With transition-state theory on rev-vdW-DF2//r2SCAN+rVV10 (no better than guessing on published processes), we obtain for the initial uptake of tricarbonyl(trimethylenemethane)ruthenium after the inhibitor bis(dimethylamino)dimethylsilane (100 Pa; a layer with a one-molecule gap in each cell wherever it stays, which leaves SiOCH with none) on Mo(110) (bare) versus SiOCH, represented by methylated amorphous SiO$_{2}$ with 2.8 Si–CH$_{3}$ and 1.4 OH per nm² (under 10 Pa of precursor) (remark: this method missed its lab check on sticking probabilities; first steps on ideal surfaces, not a film's selectivity; one patch of a glass that a learned potential made; the limits are for a further step that takes 1 s or no time; the slab may have a lower form; this approach missed its lab check on selectivity; uptake on Mo(110) may be too high; uptake on SiOCH may be too low) a lower limit of log_10[R$_{uptake}$(Mo(110))/R$_{uptake}$(SiOCH)] at 250 °C of 9.9, a lower limit of log_10[R$_{uptake}$(Mo(110))/R$_{uptake}$(SiOCH)] at 350 °C of 9.0, an upper end of the range of log10(rate on Mo(110) / rate on SiOCH) for uptake at 250 °C of 12.3 and an upper end of the range of log10(rate on Mo(110) / rate on SiOCH) for uptake at 350 °C of 13.1.